Simulation summary

With r2SCAN+rVV10, we obtain for a surface Si atom (bonded to 2 Co and Si, and to O of the adsorbate; 0.2 Å above the adsorbate-free surface's top heavy atom; one of 2 alike) beside reacted O2 (split into 2 × O (on Si)) on bare CoSi2(111), ending in a Si-Co-Si trilayer (coverage 0.91 per nm²) (remark: other products may be lower) a shortest Si-Co bond distance of 2.21 Å, a d_max(Si–Co) of 2.26 Å, a length of the Si–Si bond of 2.45 Å and a Si–O(ads) bond length of 1.67 Å.